Calculated properties

Crystal; Symmetry; System; Theory; Remark; ²⁹Si Fermi contact term [MHz]; A_dip(²⁹Si) (A∥ = A_iso + 2A_dip) [MHz]
4H-carborundum; P6_3mc; Ga(Si)–Si(C) center, 4H polytype, charge 0, spin 1/2, on the hexagonal site of Si and the quasi-cubic site of C, about Cs symmetry, nucleus: Si with 3 Si at 2.15 to 2.16 Å and 1 Ga at 2.29 Å, part of the defect and with the most spin; PBEsol on HSE06 geometries; "a mean over unlike nuclei or directions; the isotropic part lacks core polarization"; -42.2; -47.6